Task: estimate the r2SCAN meta-GGA result for the carbon–zirconium complex (CAl–ZrAl) in α-aluminium oxide (R-3c, rhombohedral) (charge state +2).
Answer: Bader charge of O (mean over 3 atoms 1.8 Å from the defect's centre) -1.52 e, Bader charge of O (mean over 3 atoms 2.1 Å from the defect's centre) -1.37 e, Bader charge of Al (mean over 2 atoms 3.2 Å from the defect's centre) 2.51 e, Bader charge of O (mean over 3 atoms 3.3 Å from the defect's centre) -1.58 e, Bader charge of Al (mean over 3 atoms 3.8 Å from the defect's centre) 2.51 e and Bader charge of O (mean over 3 atoms 4.2 Å from the defect's centre) -1.67 e